Simulation summary

| crystal | space group | system | theory | remark | result |
|---|---|---|---|---|---|
| cubic Cu3N | - | -3.6% uniaxial strain along [001] | AM05 | - | frequency of the lowest Γ-point optical mode (negative values denote imaginary frequencies) 51.58 cm-1 |
| CaBi2SnO6 | R-3 | +1.5% biaxial strain in the (0001) plane | MACE-MPA-0+D3(BJ) (machine-learned potential) | - | strain energy per atom 4.668 meV per atom; average in-plane normal stress (+ tensile, − compressive) 3.206 GPa |
| Sn2CGe | P-4m2 | - | MACE-MPA-0 (machine-learned potential) | - | G_VRH 26.68 GPa; E_Hill 71.81 GPa; elastic constant C11 113.7 GPa; elastic constant C12 46.04 GPa; elastic constant C13 67.56 GPa; elastic constant C33 112.1 GPa |
| Ba2YNbO6 | Fm-3m | +0.75% uniaxial strain along [111] | PBE | doubtful | directionally averaged hole effective mass (harmonic mean) 1.460 m_0 |
| InS | Pnma | - | PBE | - | electronic density of states near the Fermi level (within about 0.2 eV) 0.230 states/eV per atom; energy difference ΔE with respect to the Pnnm phase 107.8 meV per atom |
| Al3B2P2As3 | R3m | -2% biaxial strain in the (11-20) plane | PBE | - | calculated band gap 0.42 eV |
| SnSi11 | Cm | - | GFN1-xTB (tight binding) | - | incompressibility 82 GPa |
| Fe4Co3Pd | P4/mmm | P4/mmm order with 33% unlike pairs | EAM (force field) | - | ΔE vs. Im-3m order -10.73 meV per atom |
| Pt3PdSi4 | Pmc2_1 | -1% uniaxial strain along [100] | PBEsol | - | electronic density of states near the Fermi level (within about 0.4 eV) 0.253 states/eV per atom; strain energy per atom 0.649 meV per atom; stress along the uniaxial loading direction (positive for tension) -1.489 GPa |
| PtIn2 | Fm-3m | - | MS2 | - | ΔE_f -0.51 eV per atom |
| GaAlNP | P3m1 | -1% uniaxial strain along [11-20] | PBEsol | without LO-TO splitting | top zone-centre optical mode 665 cm-1 |
| CdZnSe2 | R3m | - | PET-OMAD-S (machine-learned potential) | - | frequency of the lowest Γ-point optical mode (negative values denote imaginary frequencies) 42.45 cm-1 |